trigonal zirconium(IV) telluride (P3̄m1), nanosheet, number of layers: 4; WC; work function 4.94 eV
tetragonal Ca₂Au₂Pb intermetallic (P4/mbm), (100)-oriented surface, 11.9 Å thick; DFT (r2SCAN) (remark: doubtful: it includes the strain energy of another functional's geometry); surface energy γ 0.84 J m⁻²
CdI2-type magnesium dibromide, In dopant on a Mg site (In_Mg), doped with 25% indium and biaxially strained by -0.5% in the (0001) plane; PBE+D3(BJ); lattice constant a 3.795 Å; c-axis lattice parameter 6.437 Å; avg. dopant–NN distance (6 neighbors) 2.836 Å; relative change in mean atomic volume 2.328 %
In3GaO6 (R3), Ge substituting for Ga, 1 in 4; MACE-MPA-0+D3(BJ) (machine-learned potential); substitutional energy 0.77 eV
monoclinic ordered Mg₀.₂Zn₀.₈O (Cm); optB88-vdW (remark: doubtful: it includes the strain energy of another functional's geometry); E_form -1.92 eV/atom
orthorhombic ordered K₂Na₂OI₁.₅Cl₀.₅ (Amm2); DFT (r2SCAN); density ρ 2.774 g/cm³; ⟨d_NN⟩ 2.559 Å; lattice constant a 7.423 Å; lattice parameter b 7.411 Å; c-axis lattice parameter 15.16 Å; ⟨d_NN⟩ for I 3.028 Å
CdO (F-43m), (110) surface, 7.2 Å film; DFT-PBEsol; ⟨d_NN⟩ 2.127 Å; film thickness t from the outermost nuclear positions 5.450 Å; separation of the closest pair of atoms 2.080 Å
FeB-type hafnium monosilicide, (010)-oriented surface, 9.4 Å thick; PW91 (remark: doubtful: it includes the strain energy of another functional's geometry); surface energy γ 1.81 J m⁻²
trigonal TiMoS₂Se₂ (P3m1), neutral vacant S site (Va_S) (next to 3 Ti), 24-atom simulation cell, with respect to the elemental phases; PET-MAD-S 1.6 (machine-learned potential) (remark: doubtful: it includes the strain energy of another functional's geometry); formation energy 2.00 eV
rhombohedral lithium zirconium iridium boride Li₃Zr₂Ir₃B (R3m), S dopant on a B site (S_B), substituted fraction x = 1/4; DFT (LDA); density of electronic states g(E) within roughly 0.4 eV on either side of the Fermi level 0.498 states/eV per atom
orthorhombic ordered GaP₀.₄As₀.₆ (Imm2); MACE-MPA-0 (machine-learned potential); E_form -0.38 eV/atom
orthorhombic stannous sulfide (Pnma), (010)-oriented surface, 4.0 Å thick; DFT-PBEsol; ionization potential (IP) 5.17 eV [experimental value: SnS (Pnma): ionisation energy 4.71 eV (single crystal, 300 K, XPS)]